Formula  Space group  Case  Theory  Remark  Result
a-InGaZnO4 (cooling rate 270 K/ps)  -  In atom (bonded to 6 O at 2.12 to 2.38 Å), melt-quench model no. 6, without defects  HSE06 on r²SCAN geometries  such values missed their lab check, which had only other elements; a learned potential made the glass  indium-115 quadrupolar coupling C_Q -233 MHz
wurtzite-type Al0.75Sc0.25N with gallium substituted on 16.7% of the cation sites  -  Al28Sc12Ga8N48 SQS (one configuration), (0001) film strained biaxially by -2%, homogeneous +P to -P or reverse switching through the layered hexagonal structure  LDA  -  half of the polarisation reversal 2P_s along the c-axis 131.7 μC/cm2
baddeleyite-type HfO2  -  Pd substitutional on Hf, M_tot = 0 μ_B at q = 0, M_tot = 1 μ_B at q = -1  HSE06  the host also self-traps holes; such barriers missed their lab check, and real ones can be far lower  classical barrier to hole trapping by the defect in charge state -1, from configuration-coordinate curves 0.34 eV; activation barrier for capture of a hole at charge -1, Marcus model 0.26 eV
a-In–Ga–Zn–O with cation ratio In:Ga:Zn = 1:2:1  -  Ga atom (bonded to 4 O; to 5 O without the defect; 3.97 Å from the defect) at an O vacancy holding one H (charge +1; as H on metal; the missing O was bonded to 1 In, 2 Ga and 1 Zn; nearest metals Ga at 1.8 Å, Ga at 2.1 Å, In at 2.2 Å, Zn at 2.4 Å and Zn at 3.6 Å)  r2SCAN  such values missed their lab check; a learned potential made the glass  gallium-71 quadrupolar coupling C_Q -15.4 MHz; electric-field-gradient (EFG) asymmetry η 0.81
third transition state in the aqueous cleavage of the Si-Ge bond of Si(GeH3)(OH)2-GeH3 (a cluster model of SiGe) by HF with HCl  -  3 further explicit waters, etchant at 1 mol/L, its parts already together, associative path; at this point: 2 H transfers  ωB97M-V/SMD//B3LYP-D4  -  charge of the central Si in Knizia's intrinsic atomic orbital scheme 1.60 e; IAO partial charge of the leaving germanium atom -0.17 e
CH3Cl* → CH3* + Cl* on the Si-terminated C54-TiSi2(111) surface  -  -  harmonic transition-state theory on rev-vdW-DF2  this method missed its lab check on barriers  log10 of the forward rate constant in s⁻¹ at 200 °C 4.2; log10 of the forward rate constant in s⁻¹ at 300 °C 5.7; log10 of the forward rate constant in s⁻¹ at 400 °C 6.8; 300 °C reverse rate constant per site at unit coverages, log10(k/s⁻¹) -5.1; log10 of the reaction probability per incident gas molecule at 300 °C -7.1
amorphous-phase In2O3  -  In atom (neighbours O at 2.06, 2.13, 2.13, 2.23 and 2.51 Å; H at 1.79 Å; nearest metal In at 3.16 Å; 1.79 Å from the defect) at interstitial H (charge -1; as H on metal; nearest metals In at 1.8 Å, In at 1.9 Å, In at 2.8 Å, In at 2.9 Å and In at 3.5 Å)  HSE06 ΔSCF on r²SCAN geometries  not checked against measurements; a learned potential made the glass; usually not the lowest form at this charge; without the cell's charged background, about 0.2 eV higher per unit of positive charge  In 3d BE shift vs. mean In BE of the defect-free film -0.27 eV
cubic HfN (hafnium nitride)  Fm-3m, No. 225  Ag diffusing by the vacancy mechanism, substitutional on the Hf site, paired with V_Hf  RPBE on r²SCAN geometries  the same calculation in r2SCAN missed its lab check  activation energy of diffusion at a fixed vacancy concentration 3.35 eV
α-cristobalite SiO2(101) surface with 4.9 single silanol groups per nm²  -  surface O atom (bonded to Si, and to Mg of the adsorbate; 0.4 Å below the adsorbate-free surface's top heavy atom) beside the adsorbed product of the step Mg-O-H* + HfCl4 → Mg-O-HfCl3* + HCl (earlier: MgCp2 binds at O-H and loses Cp as CpH, then H2O replaces the grafted group's Cp with OH, releasing CpH), surface coverage 0.61 nm⁻²  r²SCAN ΔSCF on r²SCAN+rVV10 geometries  its lab check passed, but had no case like this; the product may have lower forms  oxygen 1s ionisation energy referred to the adsorbate-free surface's vacuum level after calibration against a single measured line 535.81 eV; O 1s CLS relative to the substrate component -2.16 eV; initial-state O 1s chemical shift referenced to the substrate signal -2.01 eV; final-state contribution to the O 1s core-level shift relative to the substrate peak -0.15 eV
beta-NiAl  -  Pd substitutional on Al  r2SCAN  not checked against measurements  relaxation volume ΔV_rel 2.2 Å³; dE_f/dε for biaxial strain in the (001) plane, tension positive -18 meV/%; dE_f/dε (uniaxial stress ∥ [100], tensile ε > 0) -5 meV/%
Hhfac adsorbed on Cu(111)  -  Hhfac: hexafluoroacetylacetone (enol)  rev-vdW-DF2  -  ΔZPE of adsorption 0.01 eV; net adsorbate charge (Bader partitioning of the electron density) -0.11 e; ΔWF on adsorption, 1.41 nm² per adsorbate -0.07 eV; highest harmonic vibrational frequency of the adsorbate 3151 cm⁻¹
cubic BN  F-43m, No. 216  B self-interstitial, charge -1, atom: N with 3 B at 1.32 to 1.37 Å, 1.3 Å from the defect  PBEsol ΔSCF on r²SCAN geometries  such values missed their lab check  ΔBE(N 1s) vs. defect-free bulk -4.34 eV
gaseous CoI⁻  -  quartet, anion of: cobalt monoiodide  ωB97X-D3(BJ)  a ground state's spin is unsure  vibrational zero-point energy 0.011 eV; harmonic wavenumber (ωe) 177 cm⁻¹
clean GaN (10-10) facet  -  reaction In (adatom) + Ga (top layer) → In (top layer) + Ga (adatom) (an adatom's exchange into the top layer), in-plane supercell area 1.32 nm²  r²SCAN+rVV10  -  QTAIM (Bader) charge of the reacting Ga atom at the transition state 0.80 e; QTAIM (Bader) charge of the reacting In atom at the transition state 0.84 e
isolated neutral Xe–Pb atom pair  -  unrestricted formalism, lowest electronic state obtained  scalar-relativistic LDA  unlike r2SCAN's  N↑ − N↓ at 0.6 Å separation 2
dissociative electron attachment to gas-phase SiF2ClBr yielding SiF2Cl⁻ + Br  -  -  PBE0-D3(BJ)//ωB97X-D3(BJ)  not checked against measurements  0 K thermochemical threshold energy 1.54 eV